Q: What does r2SCAN give for ordered Hf₀.₅Zr₀.₂₅Ti₀.₂₅O₂ (#111) ((001)-plane biaxial strain: -1.2%)?
A: The lattice strain Δd/d0 of the (001) planes is 0.988 %.

Q: What does PBE give for HfZrO4 (P-4m2) (+1.2% biaxial strain in the (001) plane)?
A: The lattice strain Δd/d0 of the (001) planes is -0.460 %.

Q: What does PBE give for TiHfCN (#123) ((001)-plane biaxial strain: +1.5%)?
A: The lattice strain Δd/d0 of the (001) planes is -0.585 %.

Task: estimate the PBEsol result for La₂AlNiO₆ (#123) ((001)-plane biaxial strain: -1%).
Answer: lattice strain Δd/d0 of the (001) planes 0.646 %

Q: What does PBEsol give for GeScInSe₄ (#119) ((001)-plane biaxial strain: +1%)?
A: The lattice strain Δd/d0 of the (001) planes is -0.454 %.

Q: What does r2SCAN give for KLaRu₂O₆ (#121) ((001)-plane biaxial strain: -1.5%)?
A: The lattice strain Δd/d0 of the (001) planes is 1.242 %.

Task: estimate the PBEsol result for MgV₂O₄ (#141) ((001)-plane biaxial strain: -0.5%).
Answer: lattice strain Δd/d0 of the (001) planes 0.641 %

Task: estimate the LDA result for MnFe₂Ni₃ (#123) ((001)-plane biaxial strain: -1.6%).
Answer: lattice strain Δd/d0 of the (001) planes 1.557 %

Task: estimate the r2SCAN result for In2GaAlP4 (P-4m2) (+0.5% biaxial strain in the (001) plane).
Answer: lattice strain Δd/d0 of the (001) planes -0.492 %

Q: What does PBEsol give for ordered W₀.₇₅Mo₀.₂₅O₃ (#123) ((001)-plane biaxial strain: +1%)?
A: The lattice strain Δd/d0 of the (001) planes is -0.143 %.

Q: What does PBEsol give for L10 NiFe (P4/mmm) (+1.2% biaxial strain in the (001) plane)?
A: The lattice strain Δd/d0 of the (001) planes is -1.182 %.

Task: estimate the PBEsol result for Ti₄CN (#119) ((001)-plane biaxial strain: +0.5%).
Answer: lattice strain Δd/d0 of the (001) planes -0.286 %

Task: estimate the PBE result for KLaSn₂O₆ (#123) ((001)-plane biaxial strain: +1%).
Answer: lattice strain Δd/d0 of the (001) planes -0.584 %

Task: estimate the r2SCAN result for Pb2TiSnO6 (I4mm) (+0.8% biaxial strain in the (001) plane).
Answer: lattice strain Δd/d0 of the (001) planes -0.736 %

Q: What does PBE give for Sr₂RuNbO₆ (#87) ((001)-plane biaxial strain: -1%)?
A: The lattice strain Δd/d0 of the (001) planes is 0.732 %.

Task: estimate the r2SCAN result for CaCu₂O₄ (#88) ((001)-plane biaxial strain: -1.5%).
Answer: lattice strain Δd/d0 of the (001) planes 0.776 %

Q: What does PBEsol give for Cd₃SeTe₂ (#119) ((001)-plane biaxial strain: +0.8%)?
A: The lattice strain Δd/d0 of the (001) planes is -1.143 %.

Task: estimate the r2SCAN result for CuNi₃Zn₄ (#139) ((001)-plane biaxial strain: -0.8%).
Answer: lattice strain Δd/d0 of the (001) planes 1.232 %

Task: estimate the PBEsol result for LiMg14BiO16 (P4/mmm) (+1% biaxial strain in the (001) plane).
Answer: lattice strain Δd/d0 of the (001) planes -0.635 %

Q: What does PBE give for Zr₂TiSiO₈ (#119) ((001)-plane biaxial strain: +1%)?
A: The lattice strain Δd/d0 of the (001) planes is -0.645 %.

Task: estimate the PBEsol result for ordered Sc₀.₅Al₀.₅N (#141) ((001)-plane biaxial strain: +0.8%).
Answer: lattice strain Δd/d0 of the (001) planes -0.468 %

Task: estimate the PBE result for Mn₂PdZn (#123) ((001)-plane biaxial strain: +0.5%).
Answer: lattice strain Δd/d0 of the (001) planes -0.858 %

Task: estimate the PBE result for Li₃CuO₃ (#136) ((001)-plane biaxial strain: +1.5%).
Answer: lattice strain Δd/d0 of the (001) planes -1.281 %

Task: estimate the PBEsol result for cesium lead iodide (CsPbI₃) (#127) ((001)-plane biaxial strain: -4.5%).
Answer: lattice strain Δd/d0 of the (001) planes 2.023 %

Q: What does r2SCAN give for NaMnVF6 (P42nm) (+0.5% biaxial strain in the (001) plane)?
A: The lattice strain Δd/d0 of the (001) planes is -0.410 %.

Q: What does PBE give for Ba2TiSnO6 (P4mm) (-0.5% biaxial strain in the (001) plane)?
A: The lattice strain Δd/d0 of the (001) planes is 0.465 %.

Task: estimate the PBE result for Ni₂TeCS₂ (#4) ((001)-plane biaxial strain: +1%).
Answer: lattice strain Δd/d0 of the (001) planes -0.854 %

Q: What does PBE give for ordered CsPbCl₁.₅Br₁.₅ (#115) ((001)-plane biaxial strain: +3%)?
A: The lattice strain Δd/d0 of the (001) planes is -0.876 %.

Q: What does PBEsol give for WMoO6 (P4mm) (-1% biaxial strain in the (001) plane)?
A: The lattice strain Δd/d0 of the (001) planes is 1.018 %.

Q: What does PBE give for Ru₂PtNi (#99) ((001)-plane biaxial strain: -2.4%)?
A: The lattice strain Δd/d0 of the (001) planes is 2.463 %.

Q: What does rev-vdW-DF2 give for ordered Sn₀.₅Ge₀.₅O (#129) ((001)-plane biaxial strain: +0.8%)?
A: The lattice strain Δd/d0 of the (001) planes is -0.457 %.

Q: What does r2SCAN give for PdPb2 (I4/mcm) (+1% biaxial strain in the (001) plane)?
A: The lattice strain Δd/d0 of the (001) planes is -0.930 %.